Calculations on C on Si's site next to interstitial Li in α-quartz SiO2 (P3221) (charge 0, C1 symmetry, local vibrational mode: the 3rd highest of 3, in a phonon gap) with RPBE at r²SCAN's lattice (remark: its lab check passed, but had no case like this; may lie within the host's longitudinal optical band) yield a harmonic wavenumber of 860 cm-1.

Calculations on the band of the bend of SiH bonded to three Si (4 modes per cell) at the reacting site before the step Si-H* + MoO2Cl2 → Si-MoO2Cl* + HCl on Si(100)-(2×1), with one H on each dimer atom (1.2 nm² cell) with rev-vdW-DF2 yield a harmonic wavenumber (intensity-weighted mean) of 592 cm-1.